Q: What does r2SCAN+rVV10 give for the reaction Hf(py)* + pyridine(g) → Hf(py)2* (py = pyridine) at a top Hf atom (originally bonded to 4 O and 3 Cl) on chlorinated monoclinic HfO2(-111), with 9.2 Cl per nm² (1.31 nm² cell) (remark: not checked against measurements; a state may be metastable; crowded by its periodic images; includes the strain of a crowded layer; may include a rearrangement of the surface)?
A: The reaction energy of ligand uptake is -0.81 eV.

Q: What does PBE0-D3(BJ)/SMD//B3LYP-D4 with no outer waters give for the aqueous conversion of [La(C6H4O2)(H2O)7]⁺ (capped square antiprismatic, singlet, ligand bound by 2 phenolic O) to [La(C6H4O2)(H2O)5]⁺ (capped octahedral, singlet, ligand bound by 2 phenolic O) (balanced by liquid water; ligand, in any protonation state: catecholate) (remark: not checked against measurements)?
A: The ΔG° at 25 °C is -4.0 kJ mol⁻¹.

Q: What does ωB97M-V/SMD//B3LYP-D4 with no outer waters give for aqueous [Cu(C2H2N3)2]⁻ (linear, singlet, ligand bound by 2 ring N; ligand, in any protonation state: 1,2,4-triazole)?
A: The intrinsic atomic orbital (IAO) charge of the Cu atom is 0.65 e and the mean intrinsic atomic orbital charge per 1,2,4-triazole ligand is -0.83 e.

Task: estimate the r2SCAN-D4/SMD//B3LYP-D4 result for the conversion of HF and InCl2(PH2)(H2O) to PH3 and InFCl2(H2O) in an aqueous medium (1 M undissociated species in pure water, implicit solvent only) (remark: checked against only a few measurements; the continuum hydrates HF too weakly).
Answer: Δ_rG(25 °C) -4.0 kJ mol⁻¹

Task: estimate the r2SCAN+rVV10 result for a freestanding (110)-oriented cubic fluorite CeO2 (Fm-3m) film 8 cation layers thick (42 Å² surface cell, 1 × (one O swapped for 2 Cl) on each of the top and bottom faces) (remark: not checked against measurements).
Answer: longitudinal surface stress along the 5.43 Å edge of the surface cell (negative if compressive) -1.20 N/m, surface stress component perpendicular to the 5.43 Å axis (positive in tension) 0.52 N/m and shear surface stress along the 5.43 Å cell edge (absolute value) 0.10 N/m

Task: estimate the ωB97M-V/C-PCM//B3LYP-D4 with no outer waters result for [Co(H2O)6]²⁺(aq) + N2H4(aq) ⇌ [Co(N2H4)(H2O)5]²⁺(aq) + H2O (ligand, in any protonation state: hydrazine) (remark: the same calculation in ωB97M-V/SMD missed its lab check).
Answer: log₁₀ K_bind (25 °C) 4.7

Task: estimate the transition-state theory on CCSD(T)//PBE0-D3(BJ) result for the gas-phase reaction Zn(OiPr)2 + H2O → Zn(OH)(OiPr) + iPrOH (remark: not checked against measurements; the saddle lies below the separated products; the reactants first form a complex; the barrier from the reactants' complex may be much higher).
Answer: log10 of the pseudo-first-order rate constant in s⁻¹ at 100 Pa of co-reactant and 200 °C 4.6, log10 of the pseudo-first-order rate constant in s⁻¹ at 100 Pa of co-reactant and 300 °C 4.1 and log10 of the pseudo-first-order rate constant in s⁻¹ at 100 Pa of co-reactant and 400 °C 3.8

Task: estimate the r²SCAN result for a N-site vacancy in wurtzite gallium nitride (space group P6_3mc) (spin magnetic moments of 1 and 0 μB in charge states +2 and +1, respectively) (remark: one charge is never the lowest (negative U); one charge would lose its carrier to a band; this method missed its lab check).
Answer: transition level ε(+2/+1) measured from the VBM -0.13 eV and transition level ε(+2/+1) measured down from the CBM 2.49 eV